DFT results

crystal; case; method; remark; result
atomic O coadsorbed with 2.7 preadsorbed CH2CHCH2 per nm² on Mo(110); 1.12 nm² of surface per periodic cell; RPBE//rev-vdW-DF2; the same calculation in rev-vdW-DF2 missed its lab check on clean surfaces; "E_f (vs. H2O(g), H2(g)) -1.42 eV; change in adsorption energy relative to the clean surface (positive = weaker binding) -0.02 eV"
gaseous Cu2(C11H23N2O)2 in the saturated vapor over solid Cu2(C11H23N2O)2 (C11H23N2O has SMILES CC(C)N=C([N-]C(C)C)OC(C)(C)C); molecular solid, SG Pbca, 4 f.u./cell; r2SCAN+rVV10//rev-vdW-DF2; "the same calculation in rev-vdW-DF2 missed its lab check on differences between like compounds; melting and decomposition are ignored"; gas-phase mole fraction at the 1 Torr saturation temperature 1
Si-terminated NbSi2(10-12) surface with one Si atom at 1.9 Å depth replaced by P; -; BEEF-vdW on rescaled rev-vdW-DF2 geometries; the same calculation in rev-vdW-DF2 missed its lab check on pure metals; "substitutional incorporation energy (P source: gaseous PH3 minus 3/2 H2, Si sink: crystalline Si) -0.53 eV; energy of segregation from the corresponding site 4.1 Å deep to this site (negative if favorable) -0.19 eV"
reaction Me-amd* → CH3NC(CH3)NCH2* + H* on Ni/Si-terminated NiSi(111); Me-amd: N,N'-dimethylacetamidinate; RPBE//rev-vdW-DF2; not checked against measurements; energy of reaction with all species adsorbed separately -0.03 eV
an isolated pair of neutral Kr and In atoms; lowest electronic state found, relative to the separate atoms; scalar-relativistic CCSD(T); not checked against measurements; "interaction energy ΔE_int at 0.9 Å 336.0 eV; interaction energy ΔE_int at 1 Å 212.2 eV; interaction energy ΔE_int at 1.1 Å 138.7 eV; interaction energy ΔE_int at 1.2 Å 93.30 eV; interaction energy ΔE_int at 1.3 Å 64.07 eV; interaction energy ΔE_int at 1.4 Å 44.56 eV"
a-InGaZnO (In:Ga:Zn = 1:1:2); "Zn atom (bonded to 3 O; to 4 O without the defect; 3.16 Å from the defect) at interstitial H (charge +1; as a hydroxyl; nearest metals Zn at 2.3 Å, In at 2.5 Å, Zn at 2.6 Å, In at 2.7 Å and Zn at 3.2 Å)"; LAK on r2SCAN geometries; "such values missed their lab check; a learned potential made the glass"; C_Q(⁶⁷Zn) 55.8 MHz
one tantalum atom on an unsupported, defect-free monolayer of 1H-WS2; -; rev-vdW-DF2 on r2SCAN+rVV10 geometries; "the same calculation in r2SCAN+rVV10 missed its lab check; a lower state that displaces an atom of the sheet isn't counted"; −ΔE_ads at the most stable site, relative to the free atom 3.01 eV
gaseous Mo(CO)6; 10 Pa in 100 Pa of N2; unimolecular rate theory on CCSD(T)//PBE0-D3(BJ); the same calculation in ωB97M-V missed its lab check on main-group rates; "log10 of an upper bound on the total one-step unimolecular decomposition rate in s⁻¹ at 100 °C -3.6; log10 of an upper bound on the total one-step unimolecular decomposition rate in s⁻¹ at 200 °C 1.2; log10 of an upper bound on the total one-step unimolecular decomposition rate in s⁻¹ at 300 °C 4.1; log10 of an upper bound on the total one-step unimolecular decomposition rate in s⁻¹ at 400 °C 5.5; conservative (lower-bound) decomposition temperature, total one-step unimolecular rate of 0.01 s⁻¹ 130 °C"
S substituting for Si at the metastable form of the coincidence interface of C54 TiSi2(001) with N-terminated TiN(111); most stable site, one solute atom per 1.38 nm², matched at 7:19 surface cells, rotated by 4.2°, TiN strained by -3.1% and -3.6%, with a the shortest axis and c the longest; r²SCAN; "an idealized interface, with no sites tried inside the TiN; the clean interface may be only metastable"; "d_min(S-Ti) at the S solute 2.38 angstrom; d_min(S-Si) at the S solute 2.68 angstrom; Bader partial charge of the S impurity atom -1.22 e; V_Voronoi of the S solute 14.9 Å^3"
bare Ru(0001); "reaction CoCp(CO)2 → Co(C5H5)(CO)* + CO* (CoCp(CO)2 = dicarbonyl(cyclopentadienyl)cobalt) at a full inhibitor layer of (dimethylamino)trimethylsilane (bound by SiMe3(NMe2) → SiC5H14N* + ½ H2; 1.9 per nm²), less one molecule per cell,, 1.57 nm² cell"; r2SCAN+rVV10; not checked against measurements; "ETS relative to the separated reactants -3.21 eV; reaction energy with the products still adsorbed, referenced to the separated reactants -3.56 eV"
pair of neutral S and Te atoms in vacuum; collision: head-on, energy: CM frame, electronic state: lowest found; scalar-relativistic ωB97M-V; not checked against measurements; internuclear separation at closest approach for E = 1000 eV 0.580 angstrom
wurtzite AlN with Zn on 8.33% of the cation sites and Zr on 8.33% of the cation sites; (0001) film at +2% biaxial strain, one quasi-random Al40Zn4Zr4N48 cell; r²SCAN; the same calculation in r2SCAN+rVV10 missed its lab check; "high-frequency dielectric constant perpendicular to the c axis 4.72; ε∞ parallel to c 4.97"
freestanding Al2O3 thin film with (001) surfaces and 6 cation layers derived from the bulk θ structure (C2/m); indexed on a 11.8 × 2.9 × 5.6 Å cell, 2×1 cell, with 1 × (O replaced by 2 F) on each face per 34 Å² cell; r2SCAN+rVV10; "the same calculation in HSE06 missed its lab check; the k-mesh can miss a band edge"; ionization energy from the bulk VBM averaged over both surfaces 8.59 eV
clean (110) facet of W; "reaction Hf(NO3)4 → HfN4O12* (with its ring open) at a full inhibitor layer of bis(dimethylamino)dimethylsilane (bound by SiMe2(NMe2)2 → SiC4H12N* + C2H6N*; 1.3 per nm²), less one molecule per cell,, cell footprint 1.48 nm²"; optB88-vdW//r2SCAN+rVV10; "not checked against measurements; a product has no bond to the surface, and might desorb; other bonds change too"; reaction energy with the products still adsorbed, referenced to the separated reactants -18.12 eV
V_O near the a-Al2O3/a-InGa3Zn2O8 interface; at a depth of 5.2 Å in amorphous Al2O3 from interface 1, 4-fold coordinated by Al; HSE06; one site in one model; "total spin moment in charge state +1 1 μB; shortest Al–Al internuclear distance across the vacancy with defect charge q = +1 2.80 angstrom; largest atomic Hirshfeld spin population, on Al, charge state +1 0.37 μB"
a-TiO2 (4.1 OH/nm²); "reaction C4H9S* + H* → BuSH at a full inhibitor layer of butanethiol (bound by BuSH + OH* → C4H9S* + H2O; 2.7 per nm²), cell footprint 1.46 nm²"; transition-state theory on optB88-vdW//r2SCAN+rVV10; "r2SCAN+rVV10 missed its lab check on layers' densities and losses; a higher saddle may lie on the way; one patch of a glass that a learned potential made; the loss may only thin the layer; the reference surface relaxed to a lower form"; "log10 of the site-normalised net rate (s⁻¹) at 150 °C, parallel reactions not considered 3.4; log10 of the site-normalised net rate (s⁻¹) at 250 °C, parallel reactions not considered 5.2; log10 of the site-normalised net rate (s⁻¹) at 350 °C, parallel reactions not considered 6.4; log10 of the site-normalised net rate (s⁻¹) at 450 °C, parallel reactions not considered 7.3"